Within HISS, Mg2Cd2SSe3 (P3m1) is found to have a theoretical energy band gap of 2.71 eV.
Within GGA-PBEsol, Rb2HfCl4Br2 (I4/mmm) is found to have a theoretical energy band gap of 3.53 eV.
MgCd3S3Se (Cm) was studied in HSE06 hybrid DFT, where its theoretical energy band gap equals 2.30 eV.
cubic InGeSb (P2<sub>1</sub>3, No. 198) (constrained to the AuGeSb lattice) was studied in HSE06 hybrid DFT, where its theoretical energy band gap equals 0.00 eV.
Within LC-ωPBE, orthorhombic SiC (Imm2, No. 44) ((100) in-plane biaxial strain of +0.8%) is found to have a theoretical energy band gap of 6.33 eV. Experimentally, unstrained SiC (α, P63mc) has a band gap of 3.03 eV (0 K).
pyroxene-type BiGaO<sub>3</sub> (+1.2% [001] uniaxial strain) was studied in DFT-LDA, where its theoretical energy band gap equals 1.89 eV.
trigonal ScMn<sub>3</sub>Pb<sub>2</sub> (P-3m1, No. 164) was studied in GGA-PBEsol (remark: not the ground state), where its theoretical energy band gap equals 0.00 eV.
Within M06-SX, tetragonal In<sub>2</sub>SnS (I-42d, No. 122) (constrained to the In<sub>2</sub>SnSe lattice) is found to have a theoretical energy band gap of 0.00 eV.